Calculated properties

Formula  System  Functional  Remark  Infrared intensity (per cell, field normal to the surface) [km/mol]
α-cristobalite SiO2(101) with 4.9 single silanols per nm²  band of the Si-O stretch of OH bonded to Si (mixed with the bend of OH bonded to Si; motion of the slab's own bonds; one mode per cell) at the reacting site before the step O-H* + SiMe3Cl → O-SiMe2Cl* + CH4, 1.6 nm² cell  r2SCAN+rVV10  not checked against measurements  0.0
Si (001) (2×1 phase, H-capped elsewhere)  band of the Si-Cl stretch of Cl bonded to Si (2 modes per cell) at the reacting site after the step SiH2Cl2(g) → SiH2Cl* + Cl* (at the two atoms of one dimer (bare Si and bare Ge)), 2.4 nm² per periodic cell  rev-vdW-DF2  not checked against measurements; the product may have lower forms  54